Crystal	Space group	Case	Functional	Surface energy γ [J/m2]
Cr3C2N (22-41) surface	#189	no spin	r²SCAN	3.5